Computed values

Within the study of doping limits (r2SCAN+rVV10, against HSE06's band edges), SiBr2F2 in C2/c is found to have a p-type pinning level E_pin − E_VBM of -0.02 eV. Within band alignment (HSE06, as a correction to r2SCAN+rVV10), a (001)-oriented surface of stannite Cu₂CdSiTe₄ is found to have an energy difference E_C − E(H⁺/H₂) at pH 7 (HSE06, vacuum scale) of 0.50 eV, an E(O₂/H₂O) − E_V (HSE06, pH 7) of -0.32 eV and a limiting overpotential available for splitting neutral water on the most stable crystal face at the HSE06 level of -0.32 eV. spiroffite-type Co₂Te₃O₈ was studied in GGA-PBEsol, where its net spin moment equals 0.0 μB per atom. A (101)-oriented surface of SrLa₂WO₇ in No. 14 was studied in r2SCAN+rVV10, where its E_vac − E_VBM (semilocal DFT) equals 4.71 eV and its electron affinity (semilocal DFT) equals 1.46 eV.